WZ InP, uniaxial ε_[1-100] = +1.6%, ε⊥ = 0 by GGA-PBE => strain energy 2.184 meV atom⁻¹, σ (uniaxial, tension positive) 1.617 GPa
VAsO5 (#31), (001) plane strained biaxially by -2.25% by PBE+D3(BJ) => strain energy 2.981 meV atom⁻¹, average in-plane stress (tensile positive) -1.398 GPa
HfZr2TiO8 (#6), under uniaxial strain of +3.6% in the [100] direction by PET-MAD-S 1.6 (machine-learned potential) => strain energy 3.517 meV atom⁻¹, σ (uniaxial, tension positive) 1.805 GPa
NbW2MoSe8 (#25), under uniaxial strain of -2.4% in the [001] direction by GFN1-xTB (tight binding) => strain energy 4.936 meV atom⁻¹, σ (uniaxial, tension positive) -3.569 GPa
La2PbS4 (I-42d), +3% uniaxial strain along [110] by PET-MAD-S 1.6+D3(BJ) (machine-learned potential) => strain energy 2.921 meV atom⁻¹, σ (uniaxial, tension positive) 1.004 GPa
Li2HfWO6 (#5), under uniaxial strain of -1.6% in the [001] direction by GGA-PBE => strain energy 1.327 meV atom⁻¹, σ (uniaxial, tension positive) -1.681 GPa
SrBaZr2O6 (#123), under uniaxial strain of +1.5% in the [100] direction by r²SCAN => strain energy 2.739 meV atom⁻¹, σ (uniaxial, tension positive) 4.146 GPa
NaLiNb2O6 (#146), (11-20) plane strained biaxially by -0.8% by PET-OMAD-S+D3(BJ) (machine-learned potential) => strain energy 1.056 meV atom⁻¹, average in-plane stress (tensile positive) -1.924 GPa
KCu2TaSe4 (#40), (010) plane strained biaxially by +1% by r²SCAN => strain energy 0.681 meV atom⁻¹, average in-plane stress (tensile positive) 0.514 GPa
C, ultrathin sheet, in-plane strain: +1.6%, biaxial by GGA-PBE => strain energy 16.71 meV atom⁻¹, mean in-plane stress (σxx + σyy)/2 (negative in compression) 6.164 N/m
KNaAl2Te4 (#97), under uniaxial strain of +1.5% in the [001] direction by PET-OMAD-S (machine-learned potential) => strain energy 1.368 meV atom⁻¹, σ (uniaxial, tension positive) 0.968 GPa
hexagonal WSi2 (#180), (0001) plane strained biaxially by -1.5% by GGA-PBE => strain energy 8.388 meV atom⁻¹, average in-plane stress (tensile positive) -6.581 GPa
KLiSe (P4/nmm), +1.6% uniaxial strain along [100] by r2SCAN+D3(BJ) => strain energy 0.906 meV atom⁻¹, σ (uniaxial, tension positive) 0.761 GPa
NiSi2 (#140), (001) plane strained biaxially by +2.4% by MACE-MPA-0 (machine-learned potential) => strain energy 17.10 meV atom⁻¹, average in-plane stress (tensile positive) 8.802 GPa
SnCd3Se2Te2 (#12), (001) plane strained biaxially by -1% by PET-OMAD-S (machine-learned potential) => strain energy 1.547 meV atom⁻¹, average in-plane stress (tensile positive) -0.974 GPa
In2CS (#156), (0001) plane strained biaxially by -1% by PBEsol+D3(BJ) => strain energy 2.432 meV atom⁻¹, average in-plane stress (tensile positive) -1.981 GPa
rock-salt LiCl (Fm-3m), -0.8% uniaxial strain along [001] by GGA-PBE => strain energy 0.141 meV atom⁻¹, σ (uniaxial, tension positive) -0.336 GPa
ZnLa4HgSe8 (#82), (001) plane strained biaxially by -1% by PET-OMat-S (machine-learned potential) => strain energy 1.068 meV atom⁻¹, average in-plane stress (tensile positive) -0.586 GPa
ScAl3O6 (#8), (100) plane strained biaxially by +3.6% by rigid-ion Morse (force field) => strain energy 21.98 meV atom⁻¹, average in-plane stress (tensile positive) 9.609 GPa
rutile (TiO2), +3% shear deformation between [001] and [100] by Buckingham (force field) => strain energy 3.491 meV atom⁻¹, σ_shear 3.679 GPa
Ge2SiN4 (#11), under uniaxial strain of +2% in the [001] direction by PET-MAD-S 1.6 (machine-learned potential) => strain energy 3.682 meV atom⁻¹, σ (uniaxial, tension positive) 5.109 GPa
GeSi2N4 (#6), (001) plane strained biaxially by +1.2% by PET-OMat-S (machine-learned potential) => strain energy 3.943 meV atom⁻¹, average in-plane stress (tensile positive) 4.606 GPa
MgZnO2 (#8), under uniaxial strain of +1.5% in the [001] direction by PW91 (remark: doubtful: it includes the strain energy of another functional's geometry) => strain energy 0.888 meV atom⁻¹
Pt2PdNiGe4 (Pm), -1.5% uniaxial strain along [001] by PET-OMat-S (machine-learned potential) => strain energy 1.123 meV atom⁻¹, σ (uniaxial, tension positive) -1.481 GPa